Relaxed structures from a DFT study of interstitial F at the 90° Shockley partial in Ge (Fd-3m)

They can include metastable forms and reference structures, such as a clean host or a free molecule. Learned potentials proposed many of the starting structures, and made any amorphous part.

The defect in the dipole's cell (FGe576, charge -1), relaxed in r2SCAN:
577
Lattice="19.6666 -19.7399 -0.006 21.9507 19.7399 -0.0039 0 0 16.0607" pbc="T T T"
Ge 17.183 -13.561 0.033
Ge 24.106 -13.555 0.037
Ge 19.495 -12.738 0.029
Ge 26.372 -12.683 0.032
Ge 12.453 -10.288 0.026
Ge 19.462 -10.276 -0.007
Ge 7.8 -6.949 0.049
Ge 10.131 -6.044 0.045
Ge 33.238 -3.081 0.043
Ge 32.096 3.516 0.039
Ge 32.075 6.04 0.031
Ge 34.408 6.947 0.033
Ge 27.413 9.456 0.01
Ge 22.744 10.286 -0.004
Ge 29.754 10.286 0.028
Ge 15.841 12.697 0.006
Ge 22.714 12.748 0.026
Ge 18.109 13.568 0.02
Ge 25.025 13.571 0.041
Ge 21.939 -16.853 0.082
Ge 17.284 -16.023 0.065
Ge 10.12 -3.521 0.068
Ge 5.282 -2.868 0.102
Ge 39.634 -0.411 0.13
Ge 36.926 2.873 0.068
Ge 9.037 3.033 0.117
Ge 4.54 3.732 0.093
Ge 18.014 16.02 0.055
Ge 24.927 16.031 0.076
Ge 20.283 16.866 0.069
Ge 4.949 -0.406 0.247
Ge 2.599 0.426 0.165
Ge 37.275 0.412 0.153
Ge 32.891 -0.683 0.318
Ge 9.487 0.655 0.544
Ge 30.535 -0.84 1.062
Ge 11.857 0.671 1.496
Ge 16.433 -0.416 1.779
Ge 25.779 0.433 1.844
Ge 29.775 -10.215 1.948
Ge 32.087 -7.071 1.945
Ge 27.54 -6.16 1.937
Ge 20.776 -3.7 1.921
Ge 27.607 -3.713 1.901
Ge 13.725 -3.631 1.902
Ge 29.946 -3.059 1.903
Ge 16.126 -2.865 1.903
Ge 23.112 -2.858 1.921
Ge 23.408 -0.406 1.88
Ge 18.789 0.415 1.855
Ge 19.09 2.866 1.906
Ge 26.066 2.881 1.935
Ge 12.302 3.052 1.868
Ge 21.422 3.712 1.926
Ge 14.614 3.758 1.886
Ge 14.675 6.198 1.928
Ge 16.976 6.999 1.947
Ge 10.12 7.11 1.945
Ge 20.667 -13.557 2.042
Ge 15.995 -12.747 2.037
Ge 22.959 -12.725 2.039
Ge 15.97 -10.274 2.005
Ge 22.922 -10.268 1.999
Ge 18.3 -9.455 1.996
Ge 11.288 -9.426 2.036
Ge 25.214 -9.421 1.99
Ge 18.334 -6.989 1.958
Ge 25.237 -6.973 1.956
Ge 11.302 -6.916 2.04
Ge 34.372 -6.26 2.021
Ge 20.664 -6.162 1.955
Ge 13.66 -6.117 1.959
Ge 28.473 3.616 1.958
Ge 28.548 6.111 1.985
Ge 21.538 6.174 1.957
Ge 30.908 6.913 2.035
Ge 23.868 7.002 1.971
Ge 17.001 9.443 1.979
Ge 30.919 9.425 2.036
Ge 23.906 9.467 2.001
Ge 12.43 10.251 1.951
Ge 19.292 10.285 1.992
Ge 26.235 10.285 2.015
Ge 19.257 12.74 2.024
Ge 26.213 12.757 2.044
Ge 21.55 13.572 2.037
Ge 18.484 -16.846 2.078
Ge 20.774 -16.014 2.081
Ge 13.669 -13.59 2.05
Ge 6.589 -6.145 2.061
Ge 34.328 -3.838 2.072
Ge 6.512 -3.67 2.097
Ge 36.543 -2.892 2.07
Ge 8.829 -2.768 2.114
Ge 40.768 0.432 2.124
Ge 33.372 2.766 2.079
Ge 5.688 2.899 2.112
Ge 35.694 3.675 2.07
Ge 7.909 3.831 2.112
Ge 7.85 6.263 2.052
Ge 21.449 16.028 2.071
Ge 23.739 16.86 2.087
Ge 1.491 -0.415 2.16
Ge 36.189 -0.435 2.187
Ge 33.807 0.32 2.341
Ge 6.055 0.447 2.283
Ge 8.432 -0.324 2.478
F 30.343 0.34 2.554
Ge 12.919 -0.311 3.58
Ge 15.314 0.426 3.758
Ge 30.951 -6.281 3.945
Ge 17.279 -3.699 3.916
Ge 24.228 -3.684 3.932
Ge 19.639 -2.874 3.922
Ge 26.554 -2.868 3.927
Ge 12.556 -2.762 3.9
Ge 19.918 -0.42 3.863
Ge 26.851 -0.416 3.868
Ge 22.27 0.428 3.881
Ge 15.662 2.872 3.885
Ge 22.556 2.883 3.929
Ge 17.98 3.698 3.914
Ge 24.915 3.713 3.946
Ge 11.254 3.938 3.9
Ge 11.26 6.339 3.939
Ge 13.574 7.043 3.939
Ge 17.19 -13.556 4.048
Ge 19.501 -12.734 4.044
Ge 26.374 -12.678 4.047
Ge 12.455 -10.284 4.043
Ge 19.466 -10.272 4.008
Ge 26.344 -10.242 4.003
Ge 14.794 -9.45 4.009
Ge 21.776 -9.443 4.002
Ge 28.634 -9.423 3.958
Ge 14.823 -6.966 3.97
Ge 21.808 -6.983 3.967
Ge 28.638 -6.999 3.951
Ge 17.176 -6.166 3.96
Ge 24.12 -6.142 3.963
Ge 30.995 -3.869 3.964
Ge 29.612 2.879 4.037
Ge 18.088 6.157 3.951
Ge 25.024 6.179 3.975
Ge 20.398 6.997 3.966
Ge 27.38 6.977 3.991
Ge 13.578 9.463 3.958
Ge 20.433 9.457 3.997
Ge 27.412 9.461 4.017
Ge 15.874 10.26 3.992
Ge 22.744 10.287 4.011
Ge 29.754 10.289 4.043
Ge 15.845 12.69 4.032
Ge 22.713 12.748 4.042
Ge 18.111 13.564 4.036
Ge 21.939 -16.852 4.098
Ge 17.293 -16.017 4.079
Ge 24.109 -13.552 4.053
Ge 7.8 -6.946 4.064
Ge 10.131 -6.042 4.06
Ge 10.119 -3.519 4.083
Ge 33.234 -2.991 4.087
Ge 5.282 -2.868 4.117
Ge 39.672 -0.411 4.13
Ge 36.939 2.88 4.083
Ge 9.036 3.033 4.131
Ge 32.096 3.524 4.08
Ge 4.541 3.734 4.108
Ge 32.078 6.047 4.054
Ge 34.411 6.953 4.053
Ge 25.025 13.571 4.055
Ge 18.023 16.015 4.076
Ge 24.926 16.031 4.091
Ge 20.29 16.864 4.084
Ge 2.597 0.426 4.182
Ge 37.335 0.425 4.154
Ge 29.172 0.456 4.232
Ge 4.948 -0.407 4.263
Ge 32.795 -0.603 4.432
Ge 9.484 0.654 4.559
Ge 11.855 0.67 5.511
Ge 16.437 -0.414 5.789
Ge 20.774 -3.699 5.934
Ge 27.612 -3.721 5.948
Ge 13.727 -3.63 5.916
Ge 16.128 -2.864 5.916
Ge 23.107 -2.857 5.936
Ge 30.562 -0.622 5.912
Ge 23.371 -0.401 5.894
Ge 18.794 0.413 5.861
Ge 25.725 0.432 5.893
Ge 19.091 2.865 5.918
Ge 12.301 3.051 5.882
Ge 21.423 3.71 5.938
Ge 14.614 3.757 5.9
Ge 14.675 6.197 5.941
Ge 15.975 -10.27 6.02
Ge 22.921 -10.27 6.014
Ge 29.776 -10.214 5.962
Ge 18.302 -9.452 6.011
Ge 25.211 -9.424 6.007
Ge 32.086 -7.071 5.962
Ge 18.335 -6.987 5.973
Ge 25.236 -6.977 5.975
Ge 20.664 -6.161 5.969
Ge 27.536 -6.163 5.961
Ge 34.367 -6.248 6.033
Ge 13.662 -6.115 5.973
Ge 29.924 -2.991 5.954
Ge 26.055 2.887 5.958
Ge 28.437 3.712 6.03
Ge 21.538 6.172 5.97
Ge 28.528 6.177 6.022
Ge 16.977 6.998 5.964
Ge 23.868 7.002 5.986
Ge 10.12 7.11 5.958
Ge 17.001 9.442 5.998
Ge 23.906 9.467 6.015
Ge 12.432 10.251 5.963
Ge 19.292 10.285 6.008
Ge 26.235 10.285 6.029
Ge 19.257 12.74 6.042
Ge 18.483 -16.848 6.094
Ge 20.773 -16.017 6.097
Ge 13.681 -13.582 6.066
Ge 20.666 -13.559 6.058
Ge 16.003 -12.741 6.052
Ge 22.958 -12.727 6.054
Ge 11.289 -9.422 6.053
Ge 11.304 -6.913 6.056
Ge 6.589 -6.145 6.077
Ge 34.322 -3.825 6.087
Ge 6.511 -3.67 6.113
Ge 36.548 -2.897 6.084
Ge 8.828 -2.767 6.129
Ge 40.764 0.429 6.148
Ge 33.408 2.771 6.097
Ge 5.688 2.899 6.127
Ge 35.713 3.688 6.086
Ge 7.909 3.83 6.127
Ge 7.85 6.263 6.066
Ge 30.905 6.925 6.054
Ge 30.921 9.433 6.052
Ge 26.213 12.757 6.058
Ge 21.55 13.572 6.053
Ge 21.45 16.028 6.089
Ge 23.739 16.86 6.104
Ge 1.488 -0.415 6.179
Ge 36.274 -0.437 6.171
Ge 6.053 0.446 6.299
Ge 33.954 0.353 6.338
Ge 8.431 -0.324 6.494
Ge 12.922 -0.311 7.594
Ge 29.197 0.312 7.832
Ge 15.318 0.425 7.772
Ge 17.278 -3.7 7.931
Ge 24.215 -3.688 7.95
Ge 19.636 -2.876 7.937
Ge 26.527 -2.854 7.943
Ge 12.558 -2.762 7.915
Ge 19.902 -0.42 7.879
Ge 26.823 -0.404 7.896
Ge 22.245 0.43 7.9
Ge 15.663 2.871 7.899
Ge 22.547 2.884 7.948
Ge 17.982 3.695 7.928
Ge 11.254 3.938 7.915
Ge 19.463 -10.276 8.023
Ge 26.339 -10.252 8.018
Ge 14.792 -9.452 8.023
Ge 21.773 -9.446 8.017
Ge 28.628 -9.436 7.973
Ge 14.823 -6.967 7.986
Ge 21.803 -6.986 7.982
Ge 28.632 -7.019 7.968
Ge 30.945 -6.312 7.968
Ge 17.175 -6.167 7.975
Ge 24.111 -6.145 7.978
Ge 30.967 -3.914 7.96
Ge 29.612 2.769 7.99
Ge 24.904 3.716 7.966
Ge 18.09 6.153 7.965
Ge 25.02 6.183 7.994
Ge 11.26 6.34 7.953
Ge 13.575 7.041 7.952
Ge 20.399 6.995 7.981
Ge 27.366 7.007 8.026
Ge 13.58 9.461 7.97
Ge 20.435 9.455 8.012
Ge 27.405 9.481 8.044
Ge 15.872 10.268 8.008
Ge 22.745 10.286 8.026
Ge 15.839 12.701 8.046
Ge 21.937 -16.855 8.114
Ge 17.289 -16.023 8.096
Ge 17.189 -13.562 8.064
Ge 24.105 -13.557 8.068
Ge 19.498 -12.737 8.06
Ge 26.371 -12.685 8.063
Ge 12.454 -10.289 8.057
Ge 7.8 -6.944 8.081
Ge 10.132 -6.041 8.076
Ge 10.12 -3.518 8.098
Ge 33.192 -2.992 8.078
Ge 5.282 -2.868 8.133
Ge 36.936 2.869 8.099
Ge 9.037 3.032 8.146
Ge 32.076 3.509 8.069
Ge 4.539 3.73 8.124
Ge 32.073 6.033 8.063
Ge 34.406 6.945 8.065
Ge 29.753 10.292 8.061
Ge 22.714 12.747 8.057
Ge 18.109 13.568 8.053
Ge 25.026 13.57 8.071
Ge 18.021 16.019 8.095
Ge 24.927 16.031 8.107
Ge 20.289 16.865 8.102
Ge 32.647 -0.601 8.217
Ge 39.666 -0.411 8.162
Ge 2.592 0.424 8.202
Ge 37.323 0.41 8.19
Ge 4.945 -0.407 8.282
Ge 9.486 0.654 8.574
Ge 11.858 0.67 9.526
Ge 30.408 -0.588 9.755
Ge 16.434 -0.415 9.807
Ge 27.597 -3.74 9.945
Ge 13.727 -3.631 9.932
Ge 29.894 -2.982 9.925
Ge 16.128 -2.865 9.932
Ge 23.339 -0.403 9.912
Ge 18.789 0.413 9.882
Ge 25.676 0.43 9.889
Ge 19.088 2.864 9.936
Ge 12.302 3.051 9.898
Ge 14.615 3.756 9.915
Ge 15.969 -10.278 10.034
Ge 22.915 -10.277 10.029
Ge 29.776 -10.22 9.976
Ge 18.297 -9.457 10.026
Ge 25.204 -9.433 10.021
Ge 32.091 -7.091 9.973
Ge 18.33 -6.992 9.988
Ge 25.225 -6.989 9.988
Ge 20.658 -6.165 9.985
Ge 27.521 -6.177 9.969
Ge 34.358 -6.231 10.045
Ge 13.661 -6.117 9.989
Ge 20.766 -3.704 9.951
Ge 23.094 -2.859 9.952
Ge 26.055 2.876 9.965
Ge 21.418 3.711 9.957
Ge 28.456 3.662 9.986
Ge 28.533 6.14 10.018
Ge 14.676 6.195 9.955
Ge 21.536 6.173 9.988
Ge 16.979 6.994 9.977
Ge 23.865 7.003 10.004
Ge 10.119 7.106 9.974
Ge 17.003 9.437 10.008
Ge 23.905 9.468 10.033
Ge 12.435 10.237 9.98
Ge 19.293 10.284 10.023
Ge 18.483 -16.851 10.111
Ge 20.771 -16.019 10.114
Ge 13.669 -13.601 10.078
Ge 20.663 -13.563 10.074
Ge 15.992 -12.751 10.065
Ge 22.954 -12.732 10.069
Ge 11.288 -9.426 10.067
Ge 11.303 -6.915 10.071
Ge 6.589 -6.144 10.094
Ge 34.305 -3.798 10.08
Ge 6.512 -3.669 10.129
Ge 36.534 -2.882 10.093
Ge 8.829 -2.767 10.145
Ge 33.369 2.746 10.088
Ge 5.687 2.897 10.143
Ge 35.685 3.663 10.093
Ge 7.908 3.828 10.142
Ge 7.849 6.26 10.082
Ge 30.903 6.913 10.063
Ge 30.92 9.425 10.066
Ge 26.232 10.294 10.054
Ge 19.258 12.739 10.055
Ge 26.212 12.763 10.079
Ge 21.551 13.571 10.069
Ge 21.452 16.027 10.103
Ge 23.74 16.858 10.121
Ge 1.486 -0.417 10.205
Ge 36.159 -0.43 10.179
Ge 33.752 0.28 10.23
Ge 40.761 0.427 10.174
Ge 6.053 0.445 10.316
Ge 8.432 -0.324 10.51
Ge 12.924 -0.311 11.611
Ge 29.117 0.334 11.653
Ge 15.319 0.425 11.791
Ge 30.948 -3.925 11.924
Ge 17.275 -3.702 11.948
Ge 26.52 -2.866 11.94
Ge 12.559 -2.762 11.931
Ge 19.896 -0.421 11.903
Ge 26.773 -0.412 11.88
Ge 22.236 0.43 11.922
Ge 15.662 2.872 11.917
Ge 17.981 3.695 11.947
Ge 11.254 3.936 11.931
Ge 19.459 -10.279 12.038
Ge 26.337 -10.254 12.031
Ge 14.79 -9.456 12.038
Ge 21.769 -9.45 12.031
Ge 28.626 -9.442 11.986
Ge 14.821 -6.97 12.001
Ge 21.798 -6.99 11.997
Ge 28.627 -7.025 11.973
Ge 30.942 -6.323 11.967
Ge 17.173 -6.169 11.991
Ge 24.106 -6.15 11.99
Ge 24.208 -3.694 11.962
Ge 19.633 -2.877 11.955
Ge 29.606 2.76 11.976
Ge 22.55 2.883 11.963
Ge 24.909 3.715 11.973
Ge 18.088 6.154 11.983
Ge 25.022 6.18 12.008
Ge 11.26 6.338 11.969
Ge 13.576 7.036 11.969
Ge 20.398 6.995 11.999
Ge 27.374 6.985 12.026
Ge 13.581 9.453 11.987
Ge 20.433 9.455 12.029
Ge 15.873 10.261 12.016
Ge 22.744 10.286 12.044
Ge 15.843 12.693 12.043
Ge 21.937 -16.856 12.13
Ge 17.283 -16.025 12.109
Ge 17.183 -13.564 12.077
Ge 24.104 -13.558 12.083
Ge 19.494 -12.74 12.074
Ge 26.37 -12.687 12.078
Ge 12.451 -10.293 12.071
Ge 7.801 -6.947 12.095
Ge 10.132 -6.043 12.091
Ge 10.121 -3.519 12.114
Ge 33.168 -3.007 12.095
Ge 5.282 -2.868 12.15
Ge 36.927 2.869 12.108
Ge 32.073 3.494 12.076
Ge 4.539 3.73 12.14
Ge 32.069 6.023 12.076
Ge 34.401 6.94 12.076
Ge 27.41 9.465 12.055
Ge 29.754 10.288 12.074
Ge 22.714 12.747 12.074
Ge 18.109 13.568 12.064
Ge 25.025 13.572 12.091
Ge 18.018 16.02 12.094
Ge 24.926 16.032 12.125
Ge 20.285 16.864 12.112
Ge 39.629 -0.414 12.171
Ge 2.595 0.424 12.22
Ge 37.271 0.407 12.183
Ge 9.037 3.032 12.162
Ge 32.647 -0.616 12.32
Ge 4.947 -0.407 12.3
Ge 9.487 0.654 12.589
Ge 30.318 -0.634 13.499
Ge 11.858 0.67 13.542
Ge 16.436 -0.416 13.828
Ge 27.595 -3.743 13.945
Ge 13.726 -3.632 13.948
Ge 29.905 -3.021 13.909
Ge 16.127 -2.866 13.949
Ge 23.346 -0.405 13.929
Ge 18.792 0.413 13.906
Ge 25.684 0.435 13.895
Ge 12.301 3.051 13.914
Ge 14.614 3.757 13.933
Ge 15.968 -10.277 14.05
Ge 22.915 -10.276 14.044
Ge 29.775 -10.219 13.991
Ge 18.297 -9.458 14.041
Ge 25.206 -9.432 14.035
Ge 32.092 -7.09 13.976
Ge 18.33 -6.993 14.004
Ge 25.226 -6.987 14
Ge 34.371 -6.259 14.047
Ge 20.658 -6.166 14.001
Ge 27.526 -6.182 13.978
Ge 13.661 -6.118 14.004
Ge 20.767 -3.704 13.968
Ge 23.096 -2.86 13.965
Ge 19.09 2.864 13.953
Ge 26.056 2.878 13.978
Ge 28.462 3.646 13.992
Ge 21.422 3.709 13.973
Ge 28.536 6.129 14.028
Ge 14.675 6.196 13.974
Ge 21.538 6.171 14.004
Ge 16.977 6.998 13.993
Ge 23.868 7.001 14.019
Ge 10.12 7.106 13.99
Ge 17 9.443 14.023
Ge 23.906 9.465 14.048
Ge 12.434 10.237 13.993
Ge 19.291 10.286 14.038
Ge 18.476 -16.85 14.124
Ge 20.768 -16.02 14.128
Ge 13.667 -13.595 14.091
Ge 20.661 -13.563 14.088
Ge 15.992 -12.751 14.08
Ge 22.954 -12.731 14.084
Ge 11.287 -9.428 14.081
Ge 11.303 -6.917 14.086
Ge 6.59 -6.146 14.108
Ge 34.326 -3.834 14.068
Ge 6.513 -3.671 14.144
Ge 36.542 -2.892 14.102
Ge 33.376 2.761 14.112
Ge 35.695 3.669 14.108
Ge 7.85 6.261 14.097
Ge 30.903 6.911 14.075
Ge 30.919 9.423 14.081
Ge 26.236 10.283 14.066
Ge 19.255 12.741 14.069
Ge 26.214 12.755 14.093
Ge 21.548 13.573 14.084
Ge 21.446 16.03 14.117
Ge 23.736 16.861 14.136
Ge 8.83 -2.768 14.16
Ge 1.475 -0.415 14.215
Ge 36.174 -0.437 14.21
Ge 40.742 0.426 14.179
Ge 5.689 2.898 14.158
Ge 7.909 3.829 14.158
Ge 33.786 0.302 14.272
Ge 6.059 0.447 14.33
Ge 8.435 -0.324 14.525
Ge 29.212 0.356 15.53
Ge 12.921 -0.312 15.626
Ge 15.315 0.425 15.807
Ge 30.979 -3.923 15.931
Ge 26.537 -2.861 15.944
Ge 12.557 -2.763 15.946
Ge 19.911 -0.421 15.924
Ge 26.846 -0.413 15.852
Ge 22.26 0.428 15.946
Ge 15.663 2.871 15.933
Ge 11.254 3.938 15.947
Ge 26.34 -10.249 16.047
Ge 21.773 -9.446 16.047
Ge 28.629 -9.436 16.003
Ge 14.822 -6.968 16.017
Ge 21.804 -6.986 16.012
Ge 28.63 -7.016 15.989
Ge 30.95 -6.326 15.976
Ge 17.175 -6.167 16.007
Ge 24.114 -6.146 16.005
Ge 17.277 -3.701 15.965
Ge 24.217 -3.688 15.974
Ge 19.636 -2.876 15.972
Ge 29.648 2.773 15.988
Ge 22.555 2.883 15.98
Ge 17.98 3.697 15.961
Ge 24.914 3.712 15.99
Ge 18.088 6.156 15.997
Ge 25.024 6.177 16.024
Ge 11.26 6.34 15.986
Ge 13.574 7.042 15.986
Ge 20.398 6.996 16.012
Ge 27.381 6.971 16.043
Ge 13.578 9.462 16.005
Ge 20.433 9.456 16.042
Ge 15.871 10.265 16.034
Ge 14.792 -9.453 16.054
